Cu on the Ni site at the coincidence interface between NiAl(110) and Si-terminated 3C-SiC(111), site of lowest segregation energy, one solute atom per 1.16 nm², near-coincidence match of 10:14 surface cells, in-plane rotation 10.9°, misfit accommodated by straining SiC 1.4% and -0.6% / r2SCAN (remark: an idealized interface, with no sites tried inside the SiC) / d_min(Cu-Al) at the Cu solute 2.49 Å / d_min(Cu-Si) at the Cu solute 2.65 Å / d_min(Cu-Ni) at the Cu solute 2.75 Å / d_min(Cu-C) at the Cu solute 3.13 Å / Bader charge of the Cu solute -0.84 e / Hirshfeld magnetic moment of the copper solute 0.00 μ_B
amorphous In-Ga-Zn oxide (In:Ga:Zn = 1:1:2), O atom (neighbours Zn at 1.97 Å (which has 4 O), Zn at 2.03 Å (4 O), In at 2.08 Å (5 O), In at 2.15 Å (5 O)), defect-free, quenched sample 8 / r²SCAN ΔSCF (remark: not checked against measurements; a learned potential made the glass) / O 1s chemical shift in binding energy, referenced to the average of all O sites in the defect-free film -0.01 eV
aqueous reaction Sn(OH)3-NHSn(OH)3 + F⁻ (Sn–N cleavage, cluster model of an oxidized Sn nitride surface), 3 additional explicit water molecules, 1 M etchant, pathway in which the metal first binds the incoming group / PBE0-D3(BJ)/SMD//B3LYP-D4 (remark: this method missed its lab check; includes the metal's uptake of water; the metal may hold too few waters; forms with a further bridge, which can be much lower, were left out) / G(TS1) − G(separated reactants) for Sn–F bond formation with H transfer at 25 °C -56.3 kJ/mol
Ru(CH3C(CH)CHC(CH2)CH3) adsorbed on Ru(10-15) precovered with 13.3 O per nm², 1.35 nm² cell / optB88-vdW//rev-vdW-DF2 (remark: the same calculation in rev-vdW-DF2 missed its lab check on clean surfaces; the layer rearranges into a higher form than its reference, and a lower one may exist; the search may have missed a lower arrangement of the layer) / formation energy w.r.t. Ru(s) + CH4(g) + H2(g) 6.72 eV
aluminum nitride (AlN), Au on the Al site, spin-1 center in the 0 charge state, symmetry close to C1 / PBEsol on HSE06 geometries / combined contribution of all aluminum atoms to the net spin magnetisation 0.10 electrons / combined contribution of all gold atoms to the net spin magnetisation 0.60 electrons / combined contribution of all nitrogen atoms to the net spin magnetisation 1.30 electrons
a-InGaO (In:Ga = 1:1), O atom (bonded to 2 In and 2 Ga; 2.23 Å from the defect) at an O vacancy (charge +2; the missing O was bonded to 1 In and 2 Ga; nearest metals In at 2.2 Å, Ga at 2.4 Å, Ga at 2.8 Å, In at 2.9 Å and In at 3.4 Å) / HSE06 on r²SCAN geometries (remark: such values missed their lab check; a learned potential made the glass; includes a lasting rearrangement of the glass) / ¹⁷O QCC (C_Q) -2.71 MHz
parallel bilayer of GaSe-type InS in AbbA BccB stacking, bottom-up stacking notation, uppercase anions / r²SCAN+rVV10 / vdW gap d_vdW (atomic plane to atomic plane) 3.006 Å / rigid-layer shear (C) mode frequency 15.4 cm⁻¹ / ω_LBM (rigid layers) 26.7 cm⁻¹
a-InZnO (In:Zn = 2:1), O atom (bonded to 4 In at 2.06 to 2.25 Å), defect-free, melt-quenched sample 4 / LAK on r²SCAN geometries (remark: such values missed their lab check; a learned potential made the glass; the sign means little, as η is near 1) / ¹⁷O QCC (C_Q) 2.39 MHz
polar orthorhombic (Pca2_1) ZrO2, Y on 3.12% of cation sites, Gd on 3.12% of cation sites, compensating O vacancies on 1.56% of O sites, zero pressure, single Zr30YGdO63 SQS realization, uniform (no nucleation or domain walls) switching via Pbcm with through-plane O displacement past the cations / HSE06 on r²SCAN+rVV10 geometries (remark: 4f levels left out) / calculated Eg (at the transition state) 4.67 eV
a shorted capacitor of tetragonal (P4mm) PbZr0.5Ti0.5O3 (001) between Cr(001) electrodes, 16 cation planes thick, ending in (Zr,Ti)O2 below and PbO above, ordered alloy, bcc Cr strained to fit the film, abrupt single-domain model, polarized toward the top interface / r²SCAN+rVV10 (remark: not checked against measurements) / ratio of the out-of-plane polarization in the middle of the film to that of the bulk 99 %
a-InGaO (In:Ga = 2:1), Ga atom (bonded to 4 O; 3.82 Å from the defect) at interstitial H (charge -1; as H on metal; nearest metals In at 1.9 Å, In at 2.0 Å, In at 2.3 Å, Ga at 3.2 Å and In at 3.3 Å) / LAK on r²SCAN geometries (remark: such values missed their lab check; a learned potential made the glass; usually not the lowest form at this charge) / C_Q (e²qQ/h) of ⁷¹Ga 12.7 MHz
osmium monosilicide (OsSi) (#221), unsupported (110) film with a thickness of 0.42 nm, made, conduction along [001] at 300 K, 2 atomic planes thick / PBEsol + non-self-consistent spin-orbit coupling on rescaled r²SCAN geometries (remark: not checked against measurements) / width-normalized ballistic conductance at ΔEF = -0.2 eV 4.70 G₀/nm / width-normalized ballistic conductance at ΔEF = -0.1 eV 3.66 G₀/nm / width-normalized ballistic conductance at ΔEF = +0.1 eV 5.43 G₀/nm / width-normalized ballistic conductance at ΔEF = +0.2 eV 5.39 G₀/nm
bare Co(0001), surface Co atom (bonded to 9 Co, and to C and O of the adsorbate; level with the adsorbate-free surface's top heavy atom; one of 2 alike) beside intact adsorbed CoCp(CO)2, coverage 1.19 per nm² / r²SCAN+rVV10 / lower end of the Co–Co bond-length range 2.41 Å / longest Co–Co bond 2.52 Å / distance from surface Co to the bonded C atom of the adsorbate 2.04 Å / distance from surface Co to the bonded O atom of the adsorbate 2.15 Å
zinc-blende GaAs (F-43m), B on Ga's site next to O on As's site, charge +1, Cs symmetry, local vibrational mode: the highest of 4, mainly a stretch of O-B / r2SCAN (remark: the structure may be metastable in r2SCAN) / mode kinetic energy fraction on the defect B 0.61 / mode kinetic energy fraction on the defect O 0.39 / tilt of the defect B atom's oscillation direction away from ⟨111⟩ 1 degrees
outward diffusion of N at the Al-terminated γ-TiAl(110) surface, indices of the four-atom cell, the most weakly bound atom of an adsorbed layer of 4.4 N atoms/nm² (3 per cell), with the others left on the surface, from its most stable site 2.15 to 5 Å deep to that up to 2.15 Å deep / BEEF-vdW + harmonic transition-state theory on rescaled rev-vdW-DF2 geometries and vibrations (remark: not checked against measurements; the shallow and deep sites lie at nearly one depth) / rate constant at 200 °C expressed as log₁₀(k/s⁻¹) -8.8 / rate constant at 300 °C expressed as log₁₀(k/s⁻¹) -4.9 / rate constant at 400 °C expressed as log₁₀(k/s⁻¹) -2.3
a-InZnO (In:Zn = 1:1), Zn atom (bonded to 4 O at 1.97 to 2.02 Å), defect-free, melt-quenched sample 6 / LAK on r²SCAN geometries (remark: such values missed their lab check; a learned potential made the glass) / C_Q (e²qQ/h) of ⁶⁷Zn -8.7 MHz
gaseous HfFCl2, name: dichlorofluorohafnium / G0W0@ωB97X-D3(BJ)//ωB97X-D3(BJ) (remark: not checked against measurements) / EB of occupied level 7 (numbered from the HOMO, degenerate levels grouped) 16.1 eV / EB of occupied level 8 (numbered from the HOMO, degenerate levels grouped) 24.9 eV / EB of occupied level 9 (numbered from the HOMO, degenerate levels grouped) 35.8 eV
In-Ga-Zn oxide (amorphous, 2:1:2 metal atomic ratio), Zn atom (bonded to 4 O; to 5 O without the defect; 2.40 Å from the defect) at an O vacancy (charge +2; the missing O was bonded to 1 In and 3 Zn; nearest metals Zn at 1.9 Å, Zn at 2.4 Å, Zn at 2.4 Å, In at 2.6 Å and Zn at 3.1 Å) / r2SCAN (remark: not checked against measurements; a learned potential made the glass; without the cell's charged background, about 0.2 eV higher per unit of positive charge; with the core hole its sign may differ) / Zn 1s binding energy shift in the initial-state approximation, relative to the Zn mean in the pristine film 0.31 eV / defect-induced initial-state shift in the Zn 1s binding energy of the same atom 0.54 eV
indium(III) phosphide (InP), Rh on the In site, spin-polarized, total moment 0 μB at charge state +2 and 1 μB at charge state +1 / r2SCAN (remark: such values missed their lab check) / full width at half maximum of the emission band at 0 K for electron capture at charge +2 0.13 eV
Zr in place of one Ni atom 4.4 Å below the Ni-terminated δ-Ni2Si(100) surface, axes b < a < c / rev-vdW-DF2 / height of the zirconium atom over the uppermost atoms of the pristine surface -4.13 Å / Zr displacement from the ideal lattice site 0.27 Å / distance from the zirconium atom to its nearest nickel neighbor 2.59 Å / distance from the zirconium atom to its nearest silicon neighbor 2.63 Å / net Bader charge of Zr 1.39 e / maximum relaxation distance of any host atom 0.54 Å
GaAlSb2 (P-4m2), Ba on Ga's site, an ordered alloy / DD-RSH-CAM / Ba–Sb nearest-neighbour bond length for charge 0 3.20 Å / off-center displacement of Ba (charge state 0) 1.17 Å / Ba–Sb nearest-neighbour bond length for charge -1 3.18 Å / off-center displacement of Ba (charge state -1) 1.30 Å
zinc orthostannate (Zn2SnO4) (#91), B on the Sn site / DD-RSH-CAM / B–O nearest-neighbour bond length for charge -1 1.36 Å / off-center displacement of B (charge state -1) 1.10 Å
molybdenum disilicide (MoSi2) (#139), interstitial F atom, lowest-energy site, F referenced to gas-phase F2 / RPBE on rescaled r²SCAN geometries (remark: not checked against measurements) / dissolution energy neglecting zero-point vibrations 2.76 eV / solution energy with zero-point vibrational energy (ZPVE) evaluated at the r2SCAN level 2.80 eV
amorphous Ga2O3 (a-Ga2O3), O atom (bonded to 4 Ga at 1.92 to 2.09 Å), defect-free, melt-quenched sample 5 / r²SCAN with semicore states (remark: such values missed their lab check; a learned potential made the glass) / ¹⁷O QCC (C_Q) -1.33 MHz